Computed values

| formula | space group | method | θ_D from elastic constants [K] |
|---|---|---|---|
| Ta3Au2 | I4/mmm | r2SCAN | 261.8 |